DFT results

Q: What does PET-OMat-S (machine-learned potential) give for Ga2AlAs3 (Imm2, No. 44) (biaxially strained by +4.5% in the (001) plane, cell otherwise fixed)?
A: The energy difference ΔE with respect to the unstrained lattice is 38.40 meV atom⁻¹ and the average in-plane normal stress (+ tensile, − compressive) is 5.216 GPa.